Calculated properties

With r²SCAN+rVV10, we obtain for monoclinic HfO₂, space group P21/c, doped with terbium (18.8% of cation sites) and containing 4.69% compensating oxygen vacancies (cell and ions relaxed to zero stress, single Hf₂₆Tb₆O₆₁ SQS cell) a density of 9.619 g/cm³ and an effective infrared-active mode frequency of 331 cm^-1.

With HSE06 on r²SCAN geometries, we obtain for an O atom (bonded to 2 In and 2 Ga at 1.83 to 2.62 Å) in In-Ga-O in the amorphous phase (In:Ga at. ratio 1:2) (sample 7, generated by quenching, no defect introduced) (remark: such values missed their lab check; a learned potential made the glass) a ¹⁷O quadrupolar coupling constant C_Q of -3.46 MHz.

With PBEsol on rescaled r²SCAN geometries, we obtain for the Ag_Cu-B_i pair in copper (Fm3̄m, cubic) (108-site supercell, pair separation 4.07 Å, 1 common host neighbor, B coordinated by 6 Cu) (remark: not checked against measurements; the lone B has another site of nearly the same energy) an Eb (positive if bound) of 0.003 eV.

Calculations on the gas-phase formation of RuH₂Cl₂ and SiH₃Cl from RuHCl₃ and SiH₄ via ligand exchange with ωB97M-V//ωB97X-D3(BJ) (remark: not checked against measurements; a ground state's spin is unsure) yield an enthalpy of reaction at 298 K of -87.0 kJ/mol, a molar Gibbs energy change on reaction at 100 °C and a pressure of 1 bar of -97.4 kJ/mol, a molar Gibbs energy change on reaction at 200 °C and a pressure of 1 bar of -100.5 kJ/mol, a molar Gibbs energy change on reaction at 300 °C and a pressure of 1 bar of -103.7 kJ/mol and a molar Gibbs energy change on reaction at 400 °C and a pressure of 1 bar of -106.9 kJ/mol.

Calculations on one impact of a neutral 25 eV Ar atom on H-passivated Si(111) (one H per top Si) after 5.2 per nm² of H-to-Br exchange (polar angle 0°, aim 0.1 Å from highest Si, trajectory clearing H at 1.5 Å above the top by 0.11 Å and Si at the top by 0.10 Å, T_slab = 0 K, depth origin at the host's highest atom, positive downward) with r²SCAN molecular dynamics (remark: one trajectory, not a mean) yield a kinetic energy of the target slab 1.2 fs into the simulation of 0.00 eV, a kinetic energy of the target slab 7.1 fs into the simulation of 0.00 eV, a kinetic energy of the target slab 13 fs into the simulation of 0.04 eV, a kinetic energy of the target slab 19 fs into the simulation of 0.51 eV, a kinetic energy of the target slab 22.1 fs into the simulation of 2.50 eV and a kinetic energy of the target slab 26.5 fs into the simulation of 9.13 eV.

With r²SCAN ΔSCF on HSE06 geometries, we obtain for an N atom (bonded to 3 Si at 1.72 to 1.77 Å; 3.3 Å from the defect's centre; 4.0 Å into the amorphous Si4O5N2 from the interface) at an N dangling bond (backed by two Si) with S in place of the N (charge 0; 4.0 Å into the amorphous Si4O5N2 from the interface) in a stack of Si4O5N2 on Si(001) (remark: atoms' shifts narrowly missed their lab check; one small model of the interface) a N 1s core-level shift relative to the same atom in the defect-free structure of 0.13 eV.

With r²SCAN+rVV10, we obtain for the band of the O-H stretch of OH bonded to Hf (the 2nd highest in wavenumber of 3 such; one mode per cell) at the reacting site before the step Hf-O-H* + Ti(OMe)4 → Hf-O-Ti(OMe)3* + MeOH (earlier: HfCl4 binds at O-H and loses Cl as HCl, then H2O replaces the grafted group's Cl with OH, releasing HCl (three times)) on (101) surface of α-cristobalite SiO₂ with 4.9 Q³ silanols/nm² (in-plane cell area of 1.6 nm²) an avg. bond length (stretching bonds) of 0.959 angstrom and a longitudinal interatomic force constant (Cartesian IFC) of the bond of 51.2 eV/Å².

With r²SCAN+rVV10//rev-vdW-DF2, we obtain for the reaction SiH2I2* → SiH2I* + I* on Si-terminated tetragonal MoSi2(112) precovered with 8.1 Cl per nm² (1.24 nm² cell) (remark: the same calculation in rev-vdW-DF2 missed its lab check on clean surfaces' barriers; the layer has a lower arrangement that the search missed; the surface itself rearranges; the layer rearranges into a higher form than its reference, and a lower one may exist; may include a further rebuilding of the surface; the barrier may be too low, as DFT didn't follow the whole path) a transition-state energy relative to the gas-phase reactant of 1.95 eV.

Calculations on the band of the rock of CH3 bonded to Al (mixed with the antisymmetric Al-O stretch of O bonded to three Al; bend of OH bonded to two Al; the highest in wavenumber of 3 such; one mode per cell) at the reacting site after the step O-SiMe3* + Al2Me6 → O-Al2Me5* + SiMe4 (earlier: SiMe3(NMe2) binds at O-H and loses NMe2 as HNMe2) on hydroxylated alpha-Al₂O₃ (0001) carrying 15.3 × 10¹⁴ bridging OH/cm² (in-plane cell area of 1.4 nm²) with r²SCAN+rVV10 (remark: not checked against measurements; the product may have lower forms) yield an absolute IR intensity A per cell (E-field perpendicular to the surface) of 72 km/mol.

Calculations on CH3CH(CH3)NCHCH3 adsorbed on Al-terminated Ni2Al3(10-11) with rev-vdW-DF2 (remark: this method missed its lab check on binding energies) yield an adsorption Gibbs free energy ΔG_ads(T, p) at T = 200 °C and p = 10 Pa, harmonic approximation of -0.79 eV, an adsorption Gibbs free energy ΔG_ads(T, p) at T = 300 °C and p = 10 Pa, harmonic approximation of -0.50 eV and an adsorption Gibbs free energy ΔG_ads(T, p) at T = 400 °C and p = 10 Pa, harmonic approximation of -0.20 eV.

With r²SCAN+rVV10 on rev-vdW-DF2 geometries, we obtain for an ordered monolayer of the carboxylic acid C7H6O2 (R-COOH → RCOO* + ½ H2, R = phenyl) on clean Ti(0001) single-crystal surface (coverage 4.49 molecules nm⁻², 2 per surface cell) (remark: not checked against measurements; r2SCAN+rVV10's magnetism here may be an artefact; a carboxylate has bent over, and binds through its carbon too; without spin, though the layer may be magnetic) a per-molecule reaction energy ΔEr (from the uncoated surface and gaseous reactant, ΔEr < 0 favorable) of -5.69 eV.

With HSE06 on r²SCAN geometries, we obtain for an O atom (bonded to 2 Ga and 1 Zn at 1.82 to 2.09 Å) in Ga-Zn-O in the amorphous phase (Ga:Zn at. ratio 2:1) (sample 3, generated by quenching, no defect introduced) (remark: such values missed their lab check; a learned potential made the glass) a ¹⁷O quadrupolar coupling constant C_Q of 5.35 MHz.

With HSE06 on r²SCAN+rVV10 geometries, we obtain for RP-phase Sr₅Ti₄O₁₃ with 1 Ca_Sr per 2 f.u. (SG P1, stress = 0) (remark: not checked against measurements) a theoretical band-gap energy of 3.37 eV.

With DFT (LDA), we obtain for a bilayer of α-In2Se3-type Ga2Te3 (fourfold side down) sliding from AbBcA BaAcB to AbBcA CbBaC stacking (sites lettered from the bottom, anions in capitals) (remark: not checked against measurements; rough, as the gap is nearly or fully closed; a layer's own planes slip at some shifts, so it may keep its form only by symmetry) a change in the electrostatic potential jump, upper minus lower vacuum of -4.1 mV and a switchable 2D polarisation (half the magnitude of the change in vertical dipole per unit area) of 0.018 pC/m.

With PBEsol ΔSCF on r²SCAN geometries, we obtain for the vacancy-Ga pair (V_C–Ga_Si) in 4H-carborundum (4H polytype, charge -1, on the C site with 4 Si at 1.89 Å and the Si site with 4 C at 1.89 to 1.90 Å, atom: Ga with 3 C at 1.99 to 2.08 Å, part of the defect) (remark: such values missed their lab check, which had only other elements) a Ga 2p binding energy minus that of gallium substituting for silicon in charge state -1 of 0.19 eV.

Calculations on atomic O adsorbed on Ru(0001) precovered with 5.9 Cl per nm² (1.02 nm² cell) with RPBE//rev-vdW-DF2 (remark: the same calculation in rev-vdW-DF2 missed its lab check on clean surfaces) yield a formation energy relative to H₂O(g) and H₂(g) of 0.30 eV and a ΔE_ads relative to the clean surface (positive = weaker adsorption) of 0.48 eV.

Calculations on Te on S's site in 1T-HfS2 (P-3m1) (with the pure elements as reservoirs) with DFT-HSE06 (remark: not checked against measurements) yield a formation energy ΔEf with the Fermi level at the center of the bandgap of 1.43 eV, a lowest-formation-energy charge state at midgap of 0.00 e, a charge-state +4 formation energy (EF at the VB maximum) of -0.06 eV and a charge-state 0 formation energy (EF at the VB maximum) of 1.43 eV.

With HISS, we obtain for an O vacancy in the near-interface region of amorphous Al₂O₃ on a single WSe₂ layer (2.5 Å from interface 2 in a-Al₂O₃, coordinated by 3 Al) (remark: one site in one model; a metastable level in HSE06; the same calculation in HSE06 missed its lab check) a thermodynamic charge transition level ε(+1/0) relative to the valence band maximum of monolayer WSe₂ of 0.08 eV.

Calculations on substitutional Rh on the Al site (Rh_Al) in Al8 As7 Sb1 (F4̄3m, cubic) (ordered alloy, 16e site, 3 As + 1 Sb neighbours at a mean 2.49 Å, pure elements as reservoirs) with r²SCAN with HSE06 band edges (remark: not checked against measurements) yield a formation energy ΔEf with the Fermi level at the center of the bandgap of 2.12 eV and a lowest-formation-energy charge state at midgap of 0.00 e.

With HSE06 ΔSCF on r²SCAN+rVV10 geometries, we obtain for a Cl atom (bonded to 2 Zr of the surface) of reacted SiMe2Cl2 (split into C2H6ClSi (on O and Zr) and Cl (on Zr)) on clean m-ZrO₂(1̄11) (at a coverage of 0.75/nm²) (remark: its lab check passed, but had no case like this; other products may be lower) a Cl 2p3/2 binding energy (referenced to the vacuum level of the adsorbate-free surface, calibrated to one measured line) of 203.37 eV.

Calculations on an In atom (with a share of the trapped electrons; neighbours O at 2.14, 2.19, 2.25 and 2.58 Å; H at 2.10 Å; nearest metal Ga at 2.63 Å; 1.72 Å from the defect) at an O vacancy holding one H (charge -1; as H on metal; the missing O was bonded to 1 In and 2 Ga; nearest metals In at 1.7 Å, Ga at 1.9 Å, Ga at 1.9 Å, Ga at 3.2 Å and Ga at 3.6 Å) in amorphous mixed oxide of indium, gallium and zinc in the atomic proportions 1:4:1 with LAK ΔSCF on r²SCAN geometries (remark: not checked against measurements; a learned potential made the glass; metals trap two of the electrons, and in HSE06 such forms are almost never as stable as charge +1; without the cell's charged background, about 0.2 eV higher per unit of positive charge) yield an In 3d binding energy relative to the average for indium in the defect-free film of -0.33 eV.

Calculations on the C-B pair (C_N–B_N) in h-boron nitride (at the measured lattice, charge 0, spin 1/2, about C1 symmetry, nucleus: B with 2 N at 1.44 to 1.48 Å and 1 B at 1.76 Å, 1.76 Å from the atom with the most spin) with DFT-HSE06 (remark: in a test radical the isotropic part was over 25% off the all-electron value) yield a smallest-magnitude principal value of the ¹¹B hyperfine tensor of 26.4 MHz, a boron-11 HFC principal value (second largest in magnitude) of 29.1 MHz, a principal ¹¹B hyperfine coupling constant with the largest absolute value of 55.6 MHz and a core-polarization correction to the ¹¹B Fermi-contact hyperfine coupling of -6.41 MHz.

With r²SCAN+rVV10//rev-vdW-DF2, we obtain for an adlayer of NiCp on Al-terminated NiAl(100) (1.49 nm² cell) (remark: not checked against measurements) an E_f per adsorbate at 0.7 nm⁻² (average, referenced to Ni(s), CH₄(g) and H₂(g)) of 4.08 eV, an E_f per adsorbate at 1.3 nm⁻² (average, referenced to Ni(s), CH₄(g) and H₂(g)) of 4.16 eV, an E_f per adsorbate at 2.0 nm⁻² (average, referenced to Ni(s), CH₄(g) and H₂(g)) of 4.22 eV, an E_f per adsorbate at 2.7 nm⁻² (average, referenced to Ni(s), CH₄(g) and H₂(g)) of 4.28 eV, an E_f per adsorbate at 3.3 nm⁻² (average, referenced to Ni(s), CH₄(g) and H₂(g)) of 4.56 eV and an E_f per adsorbate at 4.0 nm⁻² (average, referenced to Ni(s), CH₄(g) and H₂(g)) of 5.02 eV.

Calculations on Sb-doped Si₃Ge (P-4m2, 1.56% of Ge sites substituted, 1.9×10²⁰ cm⁻³) (ordered alloy, periodic dopants in charge state q = 0, undoped lattice parameters from r2SCAN, w/o SOC) with DFT-r2SCAN (remark: the same calculation in HSE06 missed its lab check) yield a cc component of the optical mass tensor for undoped host bands rigidly filled to the same electron density of 0.311 m₀ and an optical effective mass for E ⊥ c (pure host, rigid bands, equal electron count) of 0.581 m₀.

Calculations on Be on Al's site in Al7BN8 (Cm) (an ordered alloy, on the 4b site with 4 N neighbours at a mean 1.90 Å) with r²SCAN with HSE06 band edges (remark: such peaks were too low in GaN; this method missed its lab check on levels) yield a PL peak position for radiative electron capture by the 0 charge state of 2.31 eV.

Calculations on a 3-atom Nb cluster on bare WC(0001), ending in W (lowest flat-lying form) with r²SCAN+rVV10 yield a r_min(Nb-Nb) within the cluster of 2.38 angstrom, a d_min(W_surf) of 2.49 angstrom, a net Bader charge of the cluster of 0.65 e, a Hirshfeld-partitioned net spin moment on the supported cluster of 0.0 μB and an adhesion energy of the cluster to the support, without cluster relaxation energy (positive = attractive) of 12.72 eV.

With binary-encounter-Bethe (BEB) theory on Hartree-Fock orbitals with an ωB97M-V threshold, we obtain for gaseous VOF (name: fluorooxovanadium) (remark: not checked against measurements) a kiz (Maxwellian, Te = 2 eV) of 1e-16 m³/s and a kiz (Maxwellian, Te = 3 eV) of 8.8e-16 m³/s.

With RPBE//rev-vdW-DF2, we obtain for the dissociation of adsorbed CH₃CH(CH₃)OH to adsorbed CH₃C(CH₃)OH and H on Rh(111) with 1.9 preadsorbed acetylacetonate ligands per nm² (1.57 nm² cell, acac: acetylacetonate) (remark: the barrier may be too high, as the path starts above the reactants' lowest state; any barrier to entering the layer is left out) a transition-state energy relative to the gas-phase reactant of 1.66 eV.

Calculations on the gas-phase ligand exchange Rh(MeCp)(chd) + Al(CH3)3 → Rh(CH3)(chd) + Al(MeCp)(CH3)2 (chd: 1,3-cyclohexadiene) with PBE0-D3(BJ)//ωB97X-D3(BJ) (remark: not checked against measurements) yield an enthalpy of the singlet transition state for step 1 of 2 relative to the separated reactants at 298 K of 55.6 kJ/mol.

Calculations on the surface reaction Si₃H₈_ad → SiH₃SiH₂SiH₂_ad + H_ad on Si-terminated NbSi₂(101̄2) in the presence of 16.9 coadsorbed Nb per nm² (in-plane cell area 1.53 nm²) with rev-vdW-DF2 (remark: this method missed its lab check on clean surfaces' barriers; the surface itself rearranges; the layer rearranges into a lower form than its reference; an adsorbed state may be short-lived; the layer is metastable; no saddle, as the path falls straight to the products; a reactant or product has no intact minimum; further bonds break past the saddle) yield an energy at the proposed path's maximum minus that of the non-interacting adsorbed products of 2.64 eV.

Calculations on the reaction Zr(CH3COO)2* + F* + CH3COOH(g) → Zr(CH3COO)3* + HF(g) at the added Zr atom (originally bonded to 6 F) on β-ZrF₄(100) plus one ZrF₄ formula unit (surface area of 1.54 nm² per cell) with HSE06-D3(BJ)//r²SCAN+rVV10 (remark: not checked against measurements; crowded by its periodic images) yield a ΔE_rxn for the ligand-uptake step of -0.45 eV.

With rev-vdW-DF2 on r²SCAN+rVV10 geometries, we obtain for one triplet O2 molecule in borosilicate glass with a 4:15 molar ratio of boron to silicon (model composition Si₃₀B₈O₇₂) (lowest-energy site in one cell, centered 3.15 Å from the nearest atom of the pristine glass, shortest O–O contact 3.18 Å) (remark: not checked against measurements; the glass is a bond-switching model; the search can miss sites where the gas takes an electron or reacts) an incorporation energy relative to the isolated gas species (negative if bound) of -0.28 eV.